4H-carborundum, nitrogen-hydrogen pair (Nᵢ–Hᵢ), 4H polytype, charge +1, spin 1/2, about Cs symmetry, nucleus: C with 4 Si at 1.84 to 1.91 Å, 2.7 Å from the atom with the most spin, mean of 2 alike / PBEsol on HSE06 geometries / ¹³C Fermi contact term a 14.7 MHz / ¹³C anisotropic hyperfine parameter b (A∥ = a + 2b) 3.18 MHz / local spin population from Voronoi analysis 0.029 electrons
beta-Si3N4 (P63/m), C on Si's site next to a vacancy of N, charge -2, spin 1/2, on the N site with 3 Si at a mean 1.74 Å, about C1 symmetry, nucleus: C with 2 N at 1.45 to 1.47 Å and 1 Si at 1.97 Å, part of the defect and with the most spin / r2SCAN on HSE06 geometries (remark: in a test radical the isotropic part was over 25% off the all-electron value) / ¹³C Fermi contact term a 260 MHz / ¹³C anisotropic hyperfine parameter b (A∥ = a + 2b) 76.6 MHz